Simulation summary

CsVF5 (space group Pmc21); DFT (r2SCAN); net spin moment: 0.00 μ_B/atom
PdPtGeSi (space group Pm); DFT (PBE); DOS near E_F (about ±0.2 eV): 0.265 states/eV per atom